Simulation summary

Task: estimate the HSE06 on r2SCAN geometries (VASP) result for C_Al at the (111) intrinsic stacking fault in aluminum nitride (F-43m) (charge state +1, relative to its bulk site on the lower-energy side of the polar fault) (remark: not checked against measurements; uncertain by about 0.02 eV from the potential step across the fault).
Answer: segregation energy in a hexagonally stacked layer 0.3 Å from the fault centre towards the cation face 0.153 eV, relative defect energy ΔE at a hexagonal (h) site 2.2 Å from the fault mid-plane towards the anion-polar face 0.389 eV and relative energy of the site with local cubic stacking 2.8 Å from the fault midplane on the cation-face side 0.016 eV

Q: What does r2SCAN (VASP) give for P_Au at the (111) intrinsic stacking fault in gold (Fm-3m) (bulk site taken as the zero of energy) (remark: not checked against measurements; a lower structure may be missing)?
A: The E_seg (hexagonal stacking, 1.2 Å from the fault midplane) is -0.069 eV, the site energy at 3.6 Å from the fault center (cubic stacking) is -0.043 eV, the site energy at 6.0 Å from the fault center (cubic stacking) is -0.017 eV and the site energy at 10.7 Å from the fault center (cubic stacking) is -0.002 eV.